Computed values

According to r2SCAN+rVV10, cubic NaClO₃ has an atomization energy per atom of 2.99 eV/atom.
When RbI (Fm-3m) is measured, the cohesive energy is 123.6 kcal/mol. At the diffusion Monte Carlo level, rock-salt RbI in Fm-3m (on the r2SCAN+rVV10 structure) shows an atomization energy per atom of 2.85 eV/atom.
According to r2SCAN meta-GGA, tetragonal RuIn₃ in P4₂/mnm, tetragonal has an atomization energy per atom of 3.62 eV/atom.
According to r2SCAN meta-GGA, orthorhombic BaHgSe₂ in Pmc2₁, orthorhombic has an atomization energy per atom of 3.25 eV/atom.
According to r2SCAN+rVV10, tetragonal V₅Si₃ in I4/mcm, tetragonal has an atomization energy per atom of 5.53 eV/atom.
At the r2SCAN meta-GGA level, hexagonal ReB₄ in P6₃/mmc, hexagonal shows an atomization energy per atom of 6.66 eV/atom.
According to r2SCAN+rVV10, AlB2-type MnB₂ in P6/mmm, hexagonal has an atomization energy per atom of 5.71 eV/atom.
According to r2SCAN+rVV10, Bi2Mo2O9 in P21/c has an atomization energy per atom of 5.18 eV/atom.
At the r2SCAN meta-GGA level, β-MgMoO4 in C2/m shows an atomization energy per atom of 5.61 eV/atom.
At the r2SCAN meta-GGA level, zeta-Fe2N-type V₂C shows an atomization energy per atom of 6.22 eV/atom.
According to r2SCAN+rVV10, CsBa2SnS4Cl in P21/c has an atomization energy per atom of 4.35 eV/atom.
At the r2SCAN meta-GGA level, orthorhombic Ag₂Nb(S₂)(P₂S₆) in Pnma, orthorhombic shows an atomization energy per atom of 3.76 eV/atom.
At the r2SCAN meta-GGA level, CaAl2Si2O7(OH)2·H2O in Cmcm shows an atomization energy per atom of 5.53 eV/atom.
Measurements on HfN (Fm-3m) find a cohesive energy of 371 kcal/mol. At the r2SCAN meta-GGA level, rock-salt HfN in Fm-3m, cubic shows an atomization energy per atom of 7.52 eV/atom.
According to r2SCAN meta-GGA, tetragonal K₂Ce(PO₄)₂ in I4₁/amd, tetragonal has an atomization energy per atom of 5.48 eV/atom.
Experimentally, Cr3C2 (Pnma) has a cohesive energy of 5.59 eV per atom (from measured formation heat and elemental cohesive energies). At the r2SCAN meta-GGA level, Cr3C2 in Pnma shows an atomization energy per atom of 5.13 eV/atom.